PBEsol ΔSCF on r2SCAN+rVV10 geometries run on hydroxyl-covered (0001) face of alpha-Al2O3 bearing 15.3 bridged OH groups per square nanometre, Zr atom (in C7H11NZr; bonded to N and 5 C, and to 3 O of the surface) of the adsorbed product of the step O-H* + O-Zr(C5H5)(NMe2)2* → (O)2Zr(C5H5)(NMe2)* + HNMe2 (earlier: ZrCp(NMe2)3 binds at O-H and loses NMe2 as HNMe2), 0.73 nm⁻² coverage (remark: not checked against measurements; the product may have lower forms; less sure for a transition metal in a compound) finished: Zr 3d5/2 core-level shift (CLS) vs. gas-phase CpZr(NMe2)3 Zr bonded to 3 N and 5 C = -0.04 eV
PBEsol ΔSCF on r2SCAN+rVV10 geometries run on ZnO(10-10) (wurtzite), fluorinated, 11.9 F per square nanometre, Zr atom (in Cl3Zr; bonded to 3 Cl, and to 2 F and O of the surface) of reacted ZrCl4 (split into Cl3F2Zr (with F2 from the slab, on O and Zn) and Cl (on Zn)), 0.75 nm⁻² coverage (remark: not checked against measurements; the surface is metastable, as it has a lower form; other products may be lower; less sure, as electrons probably drifted into a level that the hole pulls down; less sure for a transition metal in a compound) finished: Zr 3d5/2 CLS relative to Zr coordinated to 4 Cl in an isolated ZrCl4 molecule = -0.04 eV
HSE06 ΔSCF on r2SCAN+rVV10 geometries run on bare monoclinic ZrO2(-111), surface Zr atom (bonded to 6 O, and to N of the adsorbate; 1.4 Å below the adsorbate-free surface's top heavy atom) beside intact adsorbed NF3, coverage 0.75 per nm² (remark: its lab check passed, but had no case like this; at best metastable, as a reacted form is lower; less sure for a transition metal in a compound) finished: binding energy offset of the zirconium 3d5/2 photoemission peak from the substrate's own peak = 0.06 eV
HSE06 ΔSCF on r2SCAN+rVV10 geometries run on α-cristobalite SiO2(101) with 4.9 single silanols per nm², Zr atom (in C6H18N3Zr; bonded to 3 N, and to 2 O of the surface) of the adsorbed product of the step O-Zr(NEtMe)3* + NH3 → O-Zr(NH2)(NEtMe)2* + HNEtMe (earlier: Zr(NEtMe)4 binds at O-H and loses NEtMe as HNEtMe), coverage 0.61 per nm² (remark: not checked against measurements; the product may have lower forms; less sure for a transition metal in a compound) finished: core-level Zr 3d5/2 binding-energy shift (relative to Zr bonded to 4 N in gaseous Zr(NEtMe)4) = 1.04 eV
r2SCAN ΔSCF on r2SCAN+rVV10 geometries run on uncovered, distorted (100) face of TaN in its cubic phase, Zr atom (bonded to 4 Cl, and to N and 2 Ta of the surface) of intact adsorbed ZrCl4, 0.65 nm⁻² coverage (remark: not checked against measurements; the thin slab distorts; the surface is metastable, as it has a lower form; the slab is probably too thin, so it may be 0.4 eV off; less sure for a transition metal in a compound) finished: EB(Zr 3d5/2) + Φ(adsorbate-free surface) − EB(Zr 3d5/2 of Zr bonded to 4 Cl in gas-phase ZrCl4) = -6.10 eV, initial-state Zr 3d5/2 binding energy shift (vs. Zr bound to 4 Cl in gaseous ZrCl4, work function of the adsorbate-free surface added) = -2.59 eV, final-state (FS) term of the Zr 3d5/2 CLS (ref. Zr bound to 4 Cl in ZrCl4 gas, adsorbate-free surface WF added) = -3.51 eV
r2SCAN ΔSCF on r2SCAN+rVV10 geometries run on adsorbate-free β-Si3N4(10-10), Zr atom (in Cl2Zr; bonded to 2 Cl, and to 3 N of the surface) of reacted ZrCl4 (split into Cl2Zr (on N and Si) and 2 × Cl (on Si)), 0.76 nm⁻² coverage (remark: not checked against measurements; other products may be lower; less sure, as electrons probably drifted into a level that the hole pulls down; less sure for a transition metal in a compound) finished: Zr 3d5/2 CLS relative to Zr coordinated to 4 Cl in an isolated ZrCl4 molecule = -1.81 eV, final-state effect on the Zr 3d5/2 core-electron binding energy shift from Zr bonded to 4 Cl in gaseous ZrCl4 = -2.05 eV